We ran DFT-r2SCAN on a (0001)-oriented surface of NiAuIn2 (#164) (outermost layer half a layer of Au, subsurface In) and found that its E_surf is 1.18 J m-2. We ran DFT-r2SCAN on a (100)-oriented surface of Zr2Pd2Au (#63) (outermost layer Pd, subsurface Zr) and found that its E_surf is 1.85 J m-2. When a (001)-oriented surface of YNi2P2 (#139) (outermost layer half a layer of Y, subsurface P) is calculated with DFT-r2SCAN, the E_surf is 1.45 J m-2. When a (110)-oriented surface of CrB-type vanadium monoboride (outermost layer V, subsurface B) is calculated with DFT-r2SCAN, the E_surf is 4.84 J m-2.